Simulation summary

r²SCAN predicts that a LaNi4B(10-11) slab [P6/mmm, #191] (Ni termination above Ni and 2 Ni) has a workfunction of 4.42 eV.
r²SCAN predicts that a Ti6Pt7Al16(100) slab [Fm-3m, #225] (a half layer of Pt termination above Ti) has a workfunction of 4.63 eV.
r²SCAN predicts that the (100) surface of VPt [P4/mmm] (ending in Pt over V) has a workfunction of 4.62 eV.
r²SCAN gives a C14 TaCo2(10-11) slab [P6_3/mmc, #194] (Ta termination above TaCo) a workfunction of 4.25 eV.
r²SCAN gives a BaZn2Sn2(001) slab [P4/nmm, #129] (a half layer of Ba termination above Zn) a workfunction of 2.23 eV.
r²SCAN gives the (11-20) surface of Sc3Rh4Cu [R-3m] (ending in Sc3Rh4Cu over Sc3Rh4Cu) a workfunction of 3.98 eV.
r²SCAN+rVV10 predicts that a SnSbSe3(10-1) slab [P2_1/m, #11] (Se termination above Sb, Se, Se, Sn and Se) has a workfunction of 5.36 eV.
r²SCAN gives the (100) surface of Ir3Sn7 [Im-3m] (ending in 2 Sn over IrSn4) a workfunction of 4.54 eV.